adsorbed CH3O on Rh(111) by rev-vdW-DF2 -> net charge of the adsorbed species by Bader analysis -0.40 e, adsorption-induced work function change at a coverage of one adsorbate per 1.01 nm² -0.61 eV, maximum harmonic vibrational wavenumber of the adsorbate 3013 cm^-1
Ru(CH3C(CH)CHC(CH2)CH3)/Ru(0001) by rev-vdW-DF2 -> net charge of the adsorbed species by Bader analysis -0.52 e, adsorption-induced work function change at a coverage of one adsorbate per 1.02 nm² -1.10 eV, maximum harmonic vibrational wavenumber of the adsorbate 3068 cm^-1
atomic O adsorbed on amorphous SiO2 with 4.1 Si-CH3 per nm², surface coverage 0.69 /nm² by r²SCAN+rVV10 (remark: one small patch, and a learned potential made the glass; at best metastable, as a reacted form is lower in r2SCAN+rVV10; a bond of the surface opens) -> net charge of the adsorbed species by Bader partitioning -0.86 e, VL shift upon adsorption 0.09 eV, absolute net spin population of the adsorbate from Hirshfeld analysis 0.00 Bohr magnetons
C2H6 adsorbed on the clean, buckled-dimer Si(100)-p(2×2) surface, non-dissociative adsorption, θ = 0.85 nm⁻² by r²SCAN+rVV10 -> net charge of the adsorbed species by Bader partitioning -0.02 e, VL shift upon adsorption -0.16 eV
CHNC adsorbed on Ni-terminated δ-Ni2Si(100) (axes b < a < c) by rev-vdW-DF2 -> net charge of the adsorbed species by Bader analysis -0.66 e, adsorption-induced work function change at a coverage of one adsorbate per 1.05 nm² 0.08 eV, maximum harmonic vibrational wavenumber of the adsorbate 2986 cm^-1
NH3 on the SrO-terminated, hydroxylated tetragonal SrTiO3(001) surface (3.3 nm⁻² OH bridging two Sr atoms, 3.3 nm⁻² lattice OH), non-dissociative adsorption, θ = 0.83 nm⁻² by r²SCAN+rVV10 (remark: the real surface's reconstruction is left out; the surface is metastable, as it has a lower form) -> net charge of the adsorbed species by Bader partitioning 0.00 e, VL shift upon adsorption -0.25 eV
adsorbed MoH(CO)3 on Mo(110) by rev-vdW-DF2 -> net charge of the adsorbed species by Bader analysis -2.75 e, adsorption-induced work function change at a coverage of one adsorbate per 1.12 nm² 0.18 eV, maximum harmonic vibrational wavenumber of the adsorbate 1439 cm^-1
atomic H adsorbed on bare GaP(110), coverage 0.80 per nm² by r²SCAN+rVV10 (remark: the gap nearly closes, so it's sensitive to the cell and method) -> net charge of the adsorbed species by Bader partitioning -0.48 e, VL shift upon adsorption -0.26 eV, absolute net spin population of the adsorbate from Hirshfeld analysis 0.00 Bohr magnetons
adsorbed N2O on a hydroxylated monoclinic HfO2(-111) slab with 2.3 terminal OH, 2.3 bridging OH and 2.3 H2O per square nanometre, non-dissociative adsorption, θ = 0.76 nm⁻² by r²SCAN+rVV10 -> net charge of the adsorbed species by Bader partitioning -0.01 e, VL shift upon adsorption -0.18 eV
atomic C adsorbed on N-terminated ε-TaN(10-11) by rev-vdW-DF2 -> net charge of the adsorbed species by Bader analysis -1.37 e, adsorption-induced work function change at a coverage of one adsorbate per 1.12 nm² 0.32 eV, maximum harmonic vibrational wavenumber of the adsorbate 586 cm^-1
surface-bound IrCl2 on IrSi (011) in the b < a < c axis setting, Si-terminated by rev-vdW-DF2 -> net charge of the adsorbed species by Bader analysis -1.35 e, adsorption-induced work function change at a coverage of one adsorbate per 1.57 nm² 0.14 eV, maximum harmonic vibrational wavenumber of the adsorbate 268 cm^-1
AsH3 on TiN(111) with surface NH groups at full coverage in the next nitrogen lattice positions, non-dissociative adsorption, θ = 1.08 nm⁻² by r²SCAN+rVV10 (remark: an idealized termination) -> net charge of the adsorbed species by Bader partitioning 0.00 e, work function change upon adsorption 0.04 eV
adsorbed H atom on Pt(111) by rev-vdW-DF2 -> net charge of the adsorbed species by Bader analysis -0.05 e, adsorption-induced work function change at a coverage of one adsorbate per 1.29 nm² -0.02 eV, maximum harmonic vibrational wavenumber of the adsorbate 1019 cm^-1
MoF6 adsorbed on β-Si3N4(0001) with 6.0 F and 6.0 NH per nm², coverage 0.67 per nm², intact by r²SCAN+rVV10 (remark: the gap nearly closes, so it's sensitive to the cell and method) -> net charge of the adsorbed species by Bader partitioning -0.07 e, VL shift upon adsorption 0.06 eV
CO on Ir(111) in the presence of 3.9 nm⁻² of preadsorbed CO, slab area 1.03 × 10⁻¹⁴ cm² per cell by rev-vdW-DF2 -> net charge of the adsorbed species by Bader analysis -0.12 e, adsorption-induced work function change 0.07 eV, maximum harmonic vibrational wavenumber of the adsorbate 2000 cm^-1
BMe3 adsorbed on a free monolayer of MoS2, coverage 0.72 per nm², intact by r²SCAN+rVV10 -> net charge of the adsorbed species by Bader partitioning -0.01 e, VL shift upon adsorption -0.08 eV
EtSH adsorbed on bare Co(0001), coverage 1.19 per nm², intact by r²SCAN+rVV10 (remark: at best metastable, as a reacted form is lower in r2SCAN+rVV10) -> net charge of the adsorbed species by Bader partitioning -0.07 e, work function change upon adsorption -1.37 eV, absolute net spin population of the adsorbate from Hirshfeld analysis 0.04 Bohr magnetons
RuF adsorbate on RuAl(100), Al-terminated by rev-vdW-DF2 (remark: some starts fell apart, so it may be short-lived) -> net charge of the adsorbed species by Bader analysis -2.23 e, adsorption-induced work function change at a coverage of one adsorbate per 1.07 nm² 1.43 eV, maximum harmonic vibrational wavenumber of the adsorbate 575 cm^-1
W(cyclo[CCHCHCHCHCH]) adsorbed on Si-terminated tetragonal WSi2(112) by rev-vdW-DF2 -> net charge of the adsorbed species by Bader analysis -0.43 e, adsorption-induced work function change at a coverage of one adsorbate per 1.24 nm² -0.68 eV, maximum harmonic vibrational wavenumber of the adsorbate 3113 cm^-1
PhSH adsorbed on bare monoclinic WO3(001), non-dissociative adsorption, θ = 0.92 nm⁻² by r²SCAN+rVV10 -> net charge of the adsorbed species by Bader partitioning 0.16 e, VL shift upon adsorption -0.75 eV
ring-closed C(CH2CH3)(SiCl)CHCHCHCH adsorbed on the silicon-terminated (111) face of CoSi2 by rev-vdW-DF2 -> net charge of the adsorbed species by Bader analysis -0.93 e, adsorption-induced work function change at a coverage of one adsorbate per 1.12 nm² -0.54 eV, maximum harmonic vibrational wavenumber of the adsorbate 3099 cm^-1
EtSH adsorbed on bare rutile TiO2(110), coverage 0.87 per nm², intact by r²SCAN+rVV10 -> net charge of the adsorbed species by Bader partitioning 0.13 e, VL shift upon adsorption -0.84 eV
HfBr4 adsorbed on bare Cu(111), coverage 1.14 per nm², intact by r²SCAN+rVV10 -> net charge of the adsorbed species by Bader partitioning -0.26 e, work function change upon adsorption -0.14 eV
SiCl4 adsorbate on a bare α-Al2O3(1-102) slab, non-dissociative adsorption, θ = 0.82 nm⁻² by r²SCAN+rVV10 (remark: a bond of the surface opens) -> net charge of the adsorbed species by Bader partitioning -0.05 e, VL shift upon adsorption 0.66 eV
adsorbed ZnBr on W(110) by rev-vdW-DF2 (remark: some starts fell apart, so it may be short-lived) -> net charge of the adsorbed species by Bader analysis -0.35 e, adsorption-induced work function change at a coverage of one adsorbate per 1.14 nm² -0.18 eV, maximum harmonic vibrational wavenumber of the adsorbate 190 cm^-1
Ti(OiPr)4 adsorbed on bare Ge(100), with buckled dimers (p(2×2)), non-dissociative adsorption, θ = 0.39 nm⁻² by r²SCAN+rVV10 -> net charge of the adsorbed species by Bader partitioning -0.02 e, VL shift upon adsorption -0.64 eV
HfCl4 adsorbed on fluorinated monoclinic ZrO2(001) with 7.5 bridging F per nm², non-dissociative adsorption, θ = 0.93 nm⁻² by r²SCAN+rVV10 -> net charge of the adsorbed species by Bader partitioning 0.04 e, VL shift upon adsorption 0.74 eV
SiClCH3 adsorbed on Si-terminated ZrSi2(021) (axes c < a < b) by rev-vdW-DF2 -> net charge of the adsorbed species by Bader analysis -0.07 e, adsorption-induced work function change at a coverage of one adsorbate per 0.92 nm² -0.27 eV, maximum harmonic vibrational wavenumber of the adsorbate 3034 cm^-1
AlEt3 adsorbed on AlN(0001), with NH2 on three in four of the top Al atoms and NH3 on the rest, non-dissociative adsorption, θ = 1.00 nm⁻² by r²SCAN+rVV10 (remark: the slab has an unscreened polarization field) -> net charge of the adsorbed species by Bader partitioning 0.00 e, VL shift upon adsorption 1.12 eV
Al(EtCp)(CH3) adsorbed on Al/Ni-terminated NiAl(110) by rev-vdW-DF2 -> net charge of the adsorbed species by Bader analysis 0.35 e, adsorption-induced work function change at a coverage of one adsorbate per 0.94 nm² -0.60 eV, maximum harmonic vibrational wavenumber of the adsorbate 3121 cm^-1
surface-bound CH3CC on PtSi (011) in the b < a < c axis setting, Si-terminated by rev-vdW-DF2 -> net charge of the adsorbed species by Bader analysis -0.74 e, adsorption-induced work function change at a coverage of one adsorbate per 1.58 nm² -0.51 eV, maximum harmonic vibrational wavenumber of the adsorbate 2999 cm^-1
MeOH adsorbed on a free monolayer of WS2, non-dissociative adsorption, θ = 0.72 nm⁻² by r²SCAN+rVV10 -> net charge of the adsorbed species by Bader partitioning 0.00 e, VL shift upon adsorption -0.19 eV